DFT results

Task: estimate the DFT-LDA result for AgInS2 [R-3m, no. 166].
Answer: calculated band gap 0.00 eV
When AgInS2 (chalcopyrite, I-42d) is measured, the band gap is 1.9 eV (298 K, low-temperature form).

Q: What does GGA-PBEsol give for the K4PtPd(11-20) surface [R-3m, no. 166] (8.0 Å thick)?
A: The calculated band gap is 0.76 eV.

Q: What does GGA-PBEsol give for the Ge3C(11-20) surface [P3m1, no. 156] (5.4 Å thick)?
A: The calculated band gap is 0.00 eV.

Task: estimate the DFT-LDA result for the CaMn2PAs(11-20) surface [P3m1, no. 156] (7.5 Å thick).
Answer: calculated band gap 0.00 eV